tetragonal Cd1 La2 O2 Se2 (P4₂/nmc) by r2SCAN+rVV10 => shear modulus 37 GPa, Young's modulus 95 GPa
Sr9Pb3O2 (P-3m1), (01-12) surface by r2SCAN meta-GGA => surface energy 0.55 J/m2